DFT results

Formula; System; Theory; Remark; Result
Ru (0001), bare; "reaction Ru(tmm)(CO)3 → Ru(tmm)(CO)2* + CO* (Ru(tmm)(CO)3 = tricarbonyl(trimethylenemethane)ruthenium) at a full inhibitor layer of pinacolborane (bound by HBpin → BC6H12O2* + ½ H2; 2.5 per nm²), less one molecule per cell,, 1.57 nm² periodic slab model"; optB88-vdW//r2SCAN+rVV10; not checked against measurements; reaction energy with the products still adsorbed, referenced to the separated reactants -3.56 eV
4H-SiC(0001) slab with every top-layer silicon atom terminated by one hydrogen atom; reaction Si-H* + Hf(NEtMe)4 → Si-Hf(NEtMe)3* + HNEtMe (Hf(NEtMe)4 = tetrakis(ethylmethylamido)hafnium), 1.56 nm² periodic slab model; ωB97M-V//r2SCAN+rVV10; "not checked against measurements; on the hexagonally stacked one of this polytype's two terraces"; "reaction energy with the products still adsorbed, referenced to the separated reactants -0.04 eV; overall energy change of reaction from isolated reactants to isolated products 0.48 eV; ΔE_rxn (separated reactants → separated products, surface annealed) 0.12 eV; ΔE_des (gaseous product) 0.53 eV"
amorphous Si3N4 with surface densities of 4.3 NH2 and 4.3 NH per nm²; "reaction N-H* + Ru(EtCp)2 → N-Ru(EtCp)* + EtCpH (Ru(EtCp)2 = bis(ethylcyclopentadienyl)ruthenium) at a full inhibitor layer of (3-aminopropyl)triethoxysilane (bound by APTES → SiC9H22NO3* + H*; 1.7 per nm²), 1.16 nm² periodic slab model"; optB88-vdW//r2SCAN+rVV10; "not checked against measurements; its edge-sharing tetrahedra may be unusually reactive; one patch of a glass that a learned potential made; the reference layer relaxed to a lower form; the slab has a lower form"; reaction energy with the products still adsorbed, referenced to the separated reactants 1.15 eV
Cu (111), bare; "reaction Ru(EtCp)2 → C14H17Ru* + H* (by C-H scission; Ru(EtCp)2 = bis(ethylcyclopentadienyl)ruthenium) at a full inhibitor layer of 1-hexene (bound by BuCHCH2 → C6H11* + ½ H2; 2.7 per nm²), less one molecule per cell,, 1.48 nm² periodic slab model"; rev-vdW-DF2//r2SCAN+rVV10; not checked against measurements; reaction energy with the products still adsorbed, referenced to the separated reactants -0.50 eV
clean (100)-oriented TiN surface; "reaction Mo(CO)6 → Mo(CO)5* + CO* at a full inhibitor layer of (dimethylamino)dimethyl(octyl)silane (bound by SiMe2(nOct)(NMe2) → SiC12H28N* + ½ H2; 1.1 per nm²), 1.78 nm² periodic slab model"; optB88-vdW//r2SCAN+rVV10; "not checked against measurements; its electronic state is in doubt"; reaction energy with the products still adsorbed, referenced to the separated reactants -0.88 eV
amorphous MoO3 with 4.1 OH per nm² (a model of molybdenum's native oxide); "reaction Ru(EtCp)2 → C14H17Ru* + H* (by C-H scission; Ru(EtCp)2 = bis(ethylcyclopentadienyl)ruthenium) at a full inhibitor layer of bis(dimethylamino)dimethylsilane (bound by SiMe2(NMe2)2 + H* → SiC4H12N* + C2H7N; 2.0 per nm²), less one molecule per cell,, 1.46 nm² cell"; rev-vdW-DF2//r2SCAN+rVV10; "not checked against measurements; one patch of a glass that a learned potential made"; reaction energy with the products still adsorbed, referenced to the separated reactants -0.14 eV
amorphous WO3 with 4.1 OH per nm² (a model of tungsten's native oxide), carrying the product of O-H* + Ru(dmbd)(CO)3 → O-Ru(CO)3(dmbd·H)*; reaction Ru(CO)3(dmbd·H)* + H2 → RuH(CO)3(dmbd·H)* + H* (with that H on an atom that held the fragment), 1.46 nm² periodic slab model; rev-vdW-DF2//r2SCAN+rVV10; "not checked against measurements; a product has no bond to the surface, and might desorb; one patch of a glass that a learned potential made; other bonds change too"; reaction energy with the products still adsorbed, referenced to the separated reactants -0.10 eV
hydroxylated (0001) surface of wurtzite ZnO with 5.6 bridging OH groups per nm²; reaction RuCp2 → Ru(C5H5)* + C5H5* (RuCp2 = bis(cyclopentadienyl)ruthenium), 1.08 nm² periodic slab model; HSE06-D3(BJ)//r2SCAN+rVV10; "not checked against measurements; the polar slab has an unscreened field"; reaction energy with the products still adsorbed, referenced to the separated reactants 0.54 eV
wurtzite CoO(0001) with 5.7 bridging OH per nm² (a model of cobalt's native oxide), carrying the product of MoOF4 → MoOF3* + F*; reaction MoOF3* + H2 → MoHOF2* + HF, 1.40 nm² periodic slab model; HSE06-D3(BJ)//r2SCAN+rVV10; "not checked against measurements; its electronic state is in doubt; the precursor's own reaction is doubtful"; "reaction energy with the products still adsorbed, referenced to the separated reactants 1.38 eV; overall energy change of reaction from isolated reactants to isolated products 1.21 eV; ΔE_des (gaseous product) -0.17 eV"
amorphous HfO2 with 6.7 OH per 100 Å² of surface; reaction O-H* + Mo(NMe2)4 → O-Mo(NMe2)3* + HNMe2 (Mo(NMe2)4 = tetrakis(dimethylamido)molybdenum), 1.19 nm² periodic slab model; HSE06-D3(BJ)//r2SCAN+rVV10; "not checked against measurements; one patch of a glass that a learned potential made"; overall energy change of reaction from isolated reactants to isolated products -1.42 eV
hydrogen-passivated Si0.5Ge0.5(100)-(2×1) surface with a single H on every dimer atom; reaction Ge-H* + Si3H8 → Ge-SiH(SiH3)2* + H2, 1.22 nm² periodic slab model; HSE06-D3(BJ)//r2SCAN+rVV10; "not checked against measurements; one random arrangement of the alloy"; "reaction energy with the products still adsorbed, referenced to the separated reactants -0.92 eV; overall energy change of reaction from isolated reactants to isolated products -0.83 eV; ΔE_des (gaseous product) 0.09 eV"
clean β-Mo2N-type tetragonal W2N(001); "reaction Ru(EtCp)2 → C14H17Ru* + H* (by C-H scission, with the H going to the surface's N; Ru(EtCp)2 = bis(ethylcyclopentadienyl)ruthenium), 1.46 nm² periodic slab model"; rev-vdW-DF2//r2SCAN+rVV10; "not checked against measurements; its electronic state is in doubt; the slab has a lower form"; reaction energy with the products still adsorbed, referenced to the separated reactants -2.50 eV
clean (110)-oriented NiAl surface; "reaction MoO2Cl2 → MoO2Cl2* (between the inhibitors) at a full inhibitor layer of butanethiol (bound by BuSH → C4H9S* + ½ H2; 6.5 per nm²), less one molecule per cell,, 0.92 nm² periodic slab model"; optB88-vdW//r2SCAN+rVV10; "not checked against measurements; the reference layer relaxed to a lower form"; reaction energy with the products still adsorbed, referenced to the separated reactants -2.01 eV
Si(110) slab with one H adsorbed on each Si atom of the top layer; reaction Si-H* + Ge2H6 → Si-GeH3* + GeH4, 1.25 nm² periodic slab model; ωB97M-V//r2SCAN+rVV10; not checked against measurements; reaction energy (from the separated reactants to the separated products, with the product in its lowest form found) -0.08 eV
W (110), bare; "reaction WOCl4 → WOCl3* + Cl* at a full inhibitor layer of butanethiol (bound by BuSH → C4H9S* + ½ H2; 6.1 per nm²), 1.48 nm² periodic slab model"; optB88-vdW//r2SCAN+rVV10; "not checked against measurements; the inhibitors move aside, over an unknown barrier"; reaction energy with the products still adsorbed, referenced to the separated reactants 0.13 eV
bare C54 TiSi2(001) surface; "reaction Hf(MeCp)2Me(OMe) → C14H19HfO* + H* (by C-H scission; Hf(MeCp)2Me(OMe) = methoxo(methyl)bis(methylcyclopentadienyl)hafnium), 1.57 nm² periodic slab model"; RPBE//r2SCAN+rVV10; "not checked against measurements; the slab has a lower form"; reaction energy with the products still adsorbed, referenced to the separated reactants 0.89 eV
clean c-TaN(100), distorted; "reaction Ta(NMe2)5 → Ta(NMe2)4* + NMe2* (Ta(NMe2)5 = pentakis(dimethylamido)tantalum) at a full inhibitor layer of aniline (bound by aniline → C6H6N* + ½ H2; 3.9 per nm²), less one molecule per cell,, 1.54 nm² periodic slab model"; r2SCAN+rVV10; "not checked against measurements; a product has no bond to the surface, and might desorb; its electronic state is in doubt; the ideal slab's distortion is peculiar to this cell"; reaction energy with the products still adsorbed, referenced to the separated reactants -0.30 eV
hydroxylated monoclinic ZrO2(-111), with 4.5 bridging OH per nm²; reaction Ru(acac)3 → Ru(acac)2* + acac* (Ru(acac)3 = tris(acetylacetonato)ruthenium), 1.33 nm² cell; optB88-vdW//r2SCAN+rVV10; not checked against measurements; reaction energy with the products still adsorbed, referenced to the separated reactants -1.99 eV
Mo (110), bare; "reaction MoF6 → MoF5* + F* at a full inhibitor layer of acetylacetone (enol) (bound by Hacac → C5H7O2* + ½ H2; 3.3 per nm²), 1.54 nm² periodic slab model"; r2SCAN+rVV10; "not checked against measurements; a product has no bond to the surface, and might desorb"; reaction energy with the products still adsorbed, referenced to the separated reactants -1.72 eV
bare β-Mo2N(001); "reaction SiMe3(NMe2) → C5H14NSi* + H* (by C-H scission, on the surface's metal atoms; SiMe3(NMe2) = (dimethylamino)trimethylsilane), 1.44 nm² periodic slab model"; RPBE//r2SCAN+rVV10; "not checked against measurements; its electronic state is in doubt; r2SCAN+rVV10's magnetism here may be an artefact; the slab has a lower form"; reaction energy with the products still adsorbed, referenced to the separated reactants 0.23 eV
Co (0001), bare; "reaction [C5H7O2]* + CoCp(CO)2 → [C5H7O2]Co(C5H5)(CO)* + CO (CoCp(CO)2 = dicarbonyl(cyclopentadienyl)cobalt) at a full inhibitor layer of acetylacetone (enol) (bound by Hacac → C5H7O2* + ½ H2; 2.7 per nm²), less one molecule per cell,, 1.47 nm² periodic slab model"; r2SCAN+rVV10; not checked against measurements; "reaction energy with the products still adsorbed, referenced to the separated reactants -1.53 eV; overall energy change of reaction from isolated reactants to isolated products 0.10 eV"
amorphous SiO2 with 4.1 OH per 100 Å² of surface; "reaction O-[C3H9Si]* + Y(MeCp)3 → O-Y(MeCp)2* + [C3H9Si]MeCp (Y(MeCp)3 = tris(methylcyclopentadienyl)yttrium) at a full inhibitor layer of (dimethylamino)trimethylsilane (bound by SiMe3(NMe2) + H* → SiC3H9* + C2H7N; 2.8 per nm²), less one molecule per cell,, 1.45 nm² periodic slab model"; ωB97M-V//r2SCAN+rVV10; "not checked against measurements; one patch of a glass that a learned potential made; the slab has a lower form"; "reaction energy with the products still adsorbed, referenced to the separated reactants 0.12 eV; overall energy change of reaction from isolated reactants to isolated products 0.23 eV"
hydroxylated hexagonal La2O3(0001) (10.0 OH/nm²); reaction O-H* + RuO4 → O-RuO3(OH)*, 1.20 nm² periodic slab model; rev-vdW-DF2//r2SCAN+rVV10; "not checked against measurements; the slab has a lower form; the surface has many forms, and lower ones may exist"; ΔE_r for forming the adsorbed products from the non-interacting reactants, with the surface annealed -0.51 eV
amorphous Al2O3 with 7.2 OH per nm²; "reaction MoCl5 → MoCl4* + Cl* at a full inhibitor layer of FC6H4NH2 (bound by FC6H4NH2 + OH* → C6H5NF* + H2O; 3.6 per nm²), less one molecule per cell,, 1.11 nm² cell"; HSE06-D3(BJ)//r2SCAN+rVV10; "not checked against measurements; in the adsorbed product the ligand only bridges to the surface; its electronic state is in doubt; one patch of a glass that a learned potential made; the slab has a lower form"; reaction energy with the products still adsorbed, referenced to the separated reactants -1.85 eV
bare Si-Co-Si-terminated CoSi2(111) surface; "reaction [C6H5N]H* + Hf(NMe2)4 → [C6H5N]Hf(NMe2)3* + HNMe2 (Hf(NMe2)4 = tetrakis(dimethylamido)hafnium) at a full inhibitor layer of aniline (bound by aniline → C6H6N* + H*; 3.6 per nm²), less one molecule per cell,, 1.10 nm² periodic slab model"; optB88-vdW//r2SCAN+rVV10; not checked against measurements; overall energy change of reaction from isolated reactants to isolated products -0.09 eV
amorphous InGaZnO4 with 6.9 OH per nm²; "reaction Hf(OtBu)4 → Hf(OtBu)3* + OtBu* (with one of the surface's OH pulled off it and onto the Hf in the product's settled form; Hf(OtBu)4 = tetrakis(tert-butoxo)hafnium), 2.33 nm² cell"; HSE06-D3(BJ)//r2SCAN+rVV10; "not checked against measurements; one patch of a glass that a learned potential made; the slab has a lower form"; ΔE_r for forming the adsorbed products from the non-interacting reactants, with the surface annealed -1.82 eV
amorphous RuO2 film on Ru(0001) bearing 3.8 OH/nm² (model of the native oxide on Ru); "reaction [C4H9O3P]H* + Ru(EtCp)2 → [C4H9O3P]Ru(EtCp)* + EtCpH (Ru(EtCp)2 = bis(ethylcyclopentadienyl)ruthenium) at a full inhibitor layer of butylphosphonic acid (bound by BuPO3H2 + OH* → PC4H10O3* + H2O; 3.8 per nm²), less one molecule per cell,, 1.57 nm² periodic slab model"; rev-vdW-DF2//r2SCAN+rVV10; "not checked against measurements; its electronic state is in doubt; one patch of a glass that a learned potential made; the reference layer relaxed to a lower form"; "reaction energy with the products still adsorbed, referenced to the separated reactants 0.58 eV; overall energy change of reaction from isolated reactants to isolated products 1.64 eV"
clean (100)-oriented TiC surface; "reaction Ru(dmbd)(CO)3 → C9H9O3Ru* + H* (by C-H scission; Ru(dmbd)(CO)3 = tricarbonyl(2,3-dimethylbutadiene)ruthenium), 1.21 nm² periodic slab model"; rev-vdW-DF2//r2SCAN+rVV10; not checked against measurements; ΔE_r for forming the adsorbed products from the non-interacting reactants, with the surface annealed -0.84 eV
amorphous Si2N2O substrate exposing 1.7 NH2, 3.4 OH and 3.4 NH sites per square nanometer; "reaction O-[C3H9Si]* + Ru(EtCp)2 → O-Ru(EtCp)* + [C3H9Si]EtCp (Ru(EtCp)2 = bis(ethylcyclopentadienyl)ruthenium) at a full inhibitor layer of (dimethylamino)trimethylsilane (bound by SiMe3(NMe2) + H* → SiC3H9* + C2H7N; 2.5 per nm²), less one molecule per cell,, 1.18 nm² periodic slab model"; ωB97M-V//r2SCAN+rVV10; "not checked against measurements; its edge-sharing tetrahedra may be unusually reactive; one patch of a glass that a learned potential made; the slab has a lower form"; "reaction energy with the products still adsorbed, referenced to the separated reactants 3.05 eV; overall energy change of reaction from isolated reactants to isolated products 3.67 eV"